DFT results

| Crystal | Symmetry | System | Functional | Remark | Result |
|---|---|---|---|---|---|
| indium mononitride | P63mc, no. 186 | interstitially incorporated helium at the (10-10)-plane IDB* between inversion domains, net charge 0 e | r²SCAN | not checked against measurements | segregation energy at the lowest-energy site in the fault (negative = bound) -0.254 eV |
| carborundum | P63mc, no. 186 | substitutional Sc on the Si site at the (6,2) double Shockley stacking fault on the (0001) plane, 4H, Zhdanov sequence towards the Si face, q = -1 | PBEsol on rescaled r2SCAN geometries (VASP) | not checked against measurements; uncertain by about 0.01 eV from the potential step across the fault | energy change on moving the guest from a bulk cubic site on its lower-energy side of the polar fault to the site nearest the fault plane (negative if bound) 0.380 eV; energy change on moving the guest from a bulk cubic site on its lower-energy side of the polar fault to the lowest-energy site near the fault (negative if bound) 0.229 eV |
| elemental ruthenium | P63/mmc, no. 194 | Zn replacing Ru at the peak of the γ-surface path for a 1/3[1-100] displacement on (0001) | r²SCAN | not checked against measurements; the reference site may not be converged | ΔE_seg (site adjacent to the fault plane, nearest position, negative = segregation favored) -0.595 eV; Δγ per 1% of sites (dilute random solution estimate) -22.8 mJ/m² |
| NiAl | Pm-3m | Ge on Ni's site at the antiphase boundary on (112), with a shift of 1/2[11-1] | r²SCAN | not checked against measurements; may be too low, as whole planes slid | ΔE_seg (site adjacent to the fault plane, nearest position, negative = segregation favored) -1.080 eV |
| gallium(III) antimonide | F-43m, no. 216 | titanium on a gallium site at a coherent twin boundary (CTB) on (111), ortho-twin, in the +1 charge state | HSE06 on r2SCAN geometries | not checked against measurements | dopant segregation energy at the site closest to the fault plane, taken from the side of the polar fault with the lower dopant energy, negative values meaning segregation is favored -0.066 eV |
| aluminium nitride | P63mc, no. 186 | substitutional Sn on the N site at the (11-20) prismatic stacking fault, R = 1/2[1-101], q = -1 | PBEsol on r2SCAN geometries | not checked against measurements | ΔE_seg (site adjacent to the fault plane, nearest position, negative = segregation favored) -1.915 eV |
| Ru in place of one Si atom in the top plane of the Si-terminated IrSi(011) surface | - | axes b < a < c | RPBE on rescaled rev-vdW-DF2 geometries | the same calculation in rev-vdW-DF2 missed its lab check on pure metals; reference state: a whole plane shifted sideways, so it may depend on the slab's size | segregation energy ΔE_seg referenced to a like site 4.5 Å beneath the surface (negative values favour this site) -0.27 eV |
| Ge | Fd-3m | As on Ge's site at the intrinsic stacking fault on (111), charge 0, with its carrier, as in a heavily doped crystal | HSE06 on r2SCAN geometries (VASP) | not checked against measurements; the cell has little or no gap | ΔE_seg (site adjacent to the fault plane, nearest position, negative = segregation favored) -0.053 eV |
| elemental rhodium | Fm-3m, no. 225 | substitutional Sb on the Rh site at the (111) intrinsic stacking fault | RPBE on r2SCAN geometries | not checked against measurements | ΔE_seg (site adjacent to the fault plane, nearest position, negative = segregation favored) -0.083 eV |
| single Pt-for-Co substitution 0.1 Å under the mixed Co–Si termination of CoSi(100) | - | - | BEEF-vdW on rescaled rev-vdW-DF2 geometries | the same calculation in rev-vdW-DF2 missed its lab check on pure metals | segregation energy ΔE_seg referenced to a like site 4.3 Å beneath the surface (negative values favour this site) -1.37 eV |
| As replacing one Ni atom at a depth of 0.7 Å in Ni-terminated δ-Ni2Si(100) | - | lattice parameters b < a < c, As moves off the lattice site on relaxation | BEEF-vdW on rescaled rev-vdW-DF2 geometries | the same calculation in rev-vdW-DF2 missed its lab check on pure metals; reference state: a host atom moved far off its site | segregation energy ΔE_seg referenced to a like site 3.8 Å beneath the surface (negative values favour this site) -1.79 eV |
| wolfram | Im-3m, no. 229 | Rh replacing W at the peak of the γ-surface path for a 1/2[11-1] displacement on (112) | RPBE on r2SCAN geometries | not checked against measurements | ΔE_seg (site adjacent to the fault plane, nearest position, negative = segregation favored) -1.189 eV |
| gallium mononitride | P63mc, no. 186 | In solute atom at an Ga lattice site near the I2 SF on (0001), net charge 0 e | HSE06 on r2SCAN geometries | not checked against measurements | ΔE_seg (site adjacent to the fault plane, nearest position, negative = segregation favored) -0.001 eV; segregation energy at the lowest-energy site near the fault (negative = bound) -0.005 eV |
| metallic silver | Fm-3m, no. 225 | B interstitial at the (111) ISF | PBEsol on rescaled r2SCAN geometries (VASP) | not checked against measurements | segregation energy at the lowest-energy site in the fault (negative = bound) -0.158 eV |
| ruthenium monoaluminide | Pm-3m, no. 221 | Fe_Ru at the unstable stacking fault (USF) of the [001](110) slip system | RPBE on r2SCAN geometries | not checked against measurements; the reference site may not be converged; the straight path's top, though a path that relaxes sideways is lower | ΔE_seg (site adjacent to the fault plane, nearest position, negative = segregation favored) 0.054 eV; segregation energy at the lowest-energy site near the fault (negative = bound) -0.031 eV |
| Ta | Im-3m | Si on Ta's site at the top of the slip by 1/2[1-11] on (110) | r²SCAN | not checked against measurements | ΔE_seg (site adjacent to the fault plane, nearest position, negative = segregation favored) -0.377 eV; Δγ per 1% of sites (dilute random solution estimate) -10.4 mJ/m² |